DFT results

compound  symmetry  method  result
Rb2BiWO4(PO4)  Ibca  r2SCAN with spin–orbit coupling  spin-splitting energy ΔE (VB) 0.00 meV; k-linear spin-splitting coefficient of the valence band 0.00 eV Å; energy separation of the spin-split conduction bands 0.00 meV; k-linear conduction-band spin-splitting coefficient 0.00 eV Å
ZrRuI6  P31m  r2SCAN with spin–orbit coupling  spin-splitting energy ΔE (VB) 31 meV; k-linear spin-splitting coefficient of the valence band 0.10 eV Å; energy separation of the spin-split conduction bands 0.00 meV
Cs3HfF7  Cm  r2SCAN with spin–orbit coupling  spin-splitting energy ΔE (VB) 0.00 meV; energy separation of the spin-split conduction bands 0.00 meV
C10H8AgN3O2  P2/c  r2SCAN with spin–orbit coupling  spin-splitting energy ΔE (VB) 0.00 meV; k-linear spin-splitting coefficient of the valence band 0.00 eV Å; energy separation of the spin-split conduction bands 0.00 meV; k-linear conduction-band spin-splitting coefficient 0.00 eV Å
Li2TlAsBr6  R-3  r2SCAN with spin–orbit coupling  spin-splitting energy ΔE (VB) 0.00 meV; k-linear spin-splitting coefficient of the valence band 0.00 eV Å; energy separation of the spin-split conduction bands 0.00 meV; k-linear conduction-band spin-splitting coefficient 0.00 eV Å
Rb3As2Br9  P-3m1  r2SCAN with spin–orbit coupling  spin-splitting energy ΔE (VB) 0.00 meV; k-linear spin-splitting coefficient of the valence band 0.00 eV Å; energy separation of the spin-split conduction bands 0.00 meV; k-linear conduction-band spin-splitting coefficient 0.00 eV Å
Na2ZnSn2S6  Fdd2  r2SCAN with spin–orbit coupling  spin-splitting energy ΔE (VB) 2 meV; k-linear spin-splitting coefficient of the valence band 0.08 eV Å; energy separation of the spin-split conduction bands 0.00 meV
CaPbCdO2Cl2  Cm  r2SCAN with spin–orbit coupling  spin-splitting energy ΔE (VB) 29 meV; energy separation of the spin-split conduction bands 96 meV; k-linear conduction-band spin-splitting coefficient 0.43 eV Å
Pb3SI3Br  P21/m  r2SCAN with spin–orbit coupling  spin-splitting energy ΔE (VB) 0.00 meV; k-linear spin-splitting coefficient of the valence band 0.00 eV Å; energy separation of the spin-split conduction bands 0.00 meV; k-linear conduction-band spin-splitting coefficient 0.00 eV Å
Ba2Hg(BO3)2  C2/m  r2SCAN with spin–orbit coupling  spin-splitting energy ΔE (VB) 0.00 meV; k-linear spin-splitting coefficient of the valence band 0.00 eV Å; energy separation of the spin-split conduction bands 0.00 meV; k-linear conduction-band spin-splitting coefficient 0.00 eV Å
CaLuCuSeS2  Cmcm  r2SCAN with spin–orbit coupling  spin-splitting energy ΔE (VB) 0.00 meV; k-linear spin-splitting coefficient of the valence band 0.00 eV Å; energy separation of the spin-split conduction bands 0.00 meV; k-linear conduction-band spin-splitting coefficient 0.00 eV Å
cation-ordered rock-salt trilithium niobate  -  r2SCAN with spin–orbit coupling  spin-splitting energy ΔE (VB) 1 meV; energy separation of the spin-split conduction bands 0.00 meV
Cs2Ag2BaCl6  C2/m  r2SCAN with spin–orbit coupling  spin-splitting energy ΔE (VB) 0.00 meV; k-linear spin-splitting coefficient of the valence band 0.00 eV Å; energy separation of the spin-split conduction bands 0.00 meV; k-linear conduction-band spin-splitting coefficient 0.00 eV Å
NaLiSb2S4  C2  r2SCAN with spin–orbit coupling  spin-splitting energy ΔE (VB) 0.00 meV; energy separation of the spin-split conduction bands 75 meV
Zn2PtBr8  C2/m  r2SCAN with spin–orbit coupling  spin-splitting energy ΔE (VB) 0.00 meV; k-linear spin-splitting coefficient of the valence band 0.00 eV Å; energy separation of the spin-split conduction bands 0.00 meV; k-linear conduction-band spin-splitting coefficient 0.00 eV Å
C5H6F6O2  P1  r2SCAN with spin–orbit coupling  spin-splitting energy ΔE (VB) 0.00 meV; energy separation of the spin-split conduction bands 0.00 meV
LiPbBiCl6  P-31c  r2SCAN with spin–orbit coupling  spin-splitting energy ΔE (VB) 0.00 meV; k-linear spin-splitting coefficient of the valence band 0.00 eV Å; energy separation of the spin-split conduction bands 0.00 meV; k-linear conduction-band spin-splitting coefficient 0.00 eV Å
CaPdPt2O6  Cmmm  r2SCAN with spin–orbit coupling  spin-splitting energy ΔE (VB) 0.00 meV; k-linear spin-splitting coefficient of the valence band 0.00 eV Å; energy separation of the spin-split conduction bands 0.00 meV; k-linear conduction-band spin-splitting coefficient 0.00 eV Å
CH4N3Rb (rubidium guanidinate)  Pnma  r2SCAN with spin–orbit coupling  spin-splitting energy ΔE (VB) 0.00 meV; k-linear spin-splitting coefficient of the valence band 0.00 eV Å; energy separation of the spin-split conduction bands 0.00 meV; k-linear conduction-band spin-splitting coefficient 0.00 eV Å
Cs3RbMo2O8  P-3m1  r2SCAN with spin–orbit coupling  spin-splitting energy ΔE (VB) 0.00 meV; k-linear spin-splitting coefficient of the valence band 0.00 eV Å; energy separation of the spin-split conduction bands 0.00 meV; k-linear conduction-band spin-splitting coefficient 0.00 eV Å
delta-YDS  Pnma  r2SCAN with spin–orbit coupling  spin-splitting energy ΔE (VB) 0.00 meV; k-linear spin-splitting coefficient of the valence band 0.00 eV Å; energy separation of the spin-split conduction bands 0.00 meV; k-linear conduction-band spin-splitting coefficient 0.00 eV Å
ZnIn2Te2S2  C2  r2SCAN with spin–orbit coupling  spin-splitting energy ΔE (VB) 9 meV; k-linear spin-splitting coefficient of the valence band 0.19 eV Å; energy separation of the spin-split conduction bands 6 meV; k-linear conduction-band spin-splitting coefficient 0.31 eV Å
AgC4O2Br2  P2_1/c  r2SCAN with spin–orbit coupling  spin-splitting energy ΔE (VB) 0.00 meV; k-linear spin-splitting coefficient of the valence band 0.00 eV Å; energy separation of the spin-split conduction bands 0.00 meV; k-linear conduction-band spin-splitting coefficient 0.00 eV Å
Rb3GeCl7  P4/mbm  r2SCAN with spin–orbit coupling  spin-splitting energy ΔE (VB) 0.00 meV; k-linear spin-splitting coefficient of the valence band 0.00 eV Å; energy separation of the spin-split conduction bands 0.00 meV; k-linear conduction-band spin-splitting coefficient 0.00 eV Å
Pb3ZrTi2O9  Pmm2  r2SCAN with spin–orbit coupling  spin-splitting energy ΔE (VB) 13 meV; k-linear spin-splitting coefficient of the valence band 0.40 eV Å; energy separation of the spin-split conduction bands 2 meV; k-linear conduction-band spin-splitting coefficient 0.10 eV Å
C6H4Cl2  P2_1/c  r2SCAN with spin–orbit coupling  spin-splitting energy ΔE (VB) 0.00 meV; k-linear spin-splitting coefficient of the valence band 0.00 eV Å; energy separation of the spin-split conduction bands 0.00 meV; k-linear conduction-band spin-splitting coefficient 0.00 eV Å
ScVCo2Sb2  Pmn2_1  r2SCAN with spin–orbit coupling  spin-splitting energy ΔE (VB) 0.00 meV; k-linear spin-splitting coefficient of the valence band 0.11 eV Å; energy separation of the spin-split conduction bands 12 meV; k-linear conduction-band spin-splitting coefficient 0.19 eV Å
Hf2RhIrAs2  Pm  r2SCAN with spin–orbit coupling  spin-splitting energy ΔE (VB) 18 meV; energy separation of the spin-split conduction bands 0.00 meV
Cs6WP4  P6_3mc  r2SCAN with spin–orbit coupling  spin-splitting energy ΔE (VB) 0.00 meV; energy separation of the spin-split conduction bands 0.00 meV
ScGaS3  Pnma  r2SCAN with spin–orbit coupling  spin-splitting energy ΔE (VB) 0.00 meV; k-linear spin-splitting coefficient of the valence band 0.00 eV Å; energy separation of the spin-split conduction bands 0.00 meV; k-linear conduction-band spin-splitting coefficient 0.00 eV Å
SrGa2TiO6  C2/c  r2SCAN with spin–orbit coupling  spin-splitting energy ΔE (VB) 0.00 meV; k-linear spin-splitting coefficient of the valence band 0.00 eV Å; energy separation of the spin-split conduction bands 0.00 meV; k-linear conduction-band spin-splitting coefficient 0.00 eV Å
CsH2I  Pmmn  r2SCAN with spin–orbit coupling  spin-splitting energy ΔE (VB) 0.00 meV; k-linear spin-splitting coefficient of the valence band 0.00 eV Å; energy separation of the spin-split conduction bands 0.00 meV; k-linear conduction-band spin-splitting coefficient 0.00 eV Å